compound, space group, theory, "spin polarisation of the current, negative for the minority spin [%]", lowest plasma frequency of any direction [eV], highest plasma frequency of any direction [eV], resistivity times mean free path [10⁻¹⁶ Ω m²], "resistivity times mean free path, along the best axis [10⁻¹⁶ Ω m²]", "resistivity times mean free path, along the worst axis [10⁻¹⁶ Ω m²]"
Y3Ge4, "Cmcm, orthorhombic", r2SCAN meta-GGA, 0.0, 2.59, 3.36, 29.6, 24.8, 39.0